Computed values

formula & case & theory & remark & result \\
\hline
pristine Mo(110) & surface Mo atom (bonded to 10 Mo, and to N of the adsorbate; 0.2 Å above the adsorbate-free surface's top heavy atom; one of 3 alike) beside intact adsorbed Zr(NMe2)4, 0.89 nm⁻² coverage & r²SCAN on r²SCAN+rVV10 geometries & - & Bader charge on Mo in the ground state 0.14 e; Bader charge of Mo with the core hole (hole charge included) -0.31 e; spread of the Mo 3d5/2 initial-state shifts across like atoms (highest minus lowest) 0.11 eV \\
clean β-Ga$_{2}$O$_{3}$(010) surface & Mo atom (in ClMoO2; bonded to 2 O and Cl, and to 2 O of the surface) of the adsorbed product of the step MoO2Cl2 → MoO2Cl* + Cl*, 0.73 nm⁻² coverage & r²SCAN on r²SCAN+rVV10 geometries & the surface is metastable, as it has a lower form; the product may have lower forms & Bader charge on Mo in the ground state 2.66 e \\